Calculated properties

Q: What does r²SCAN give for NbCaSbO6 in No. 8?
A: The cell volume per atom is 13.8 Å³ per atom.